Formula, Case, Theory, Remark, "Electron affinity (from the bulk band edge, mean of both faces) [eV]"
unsupported 6-cation-layer (100) slab cleaved from ferroelectric o-ZrO2 (Pca21), "polar axis ∥ c, biaxial strain ε = -1.5%, uncapped", r²SCAN+rVV10, not checked against measurements; the k-mesh can miss a band edge, 3.50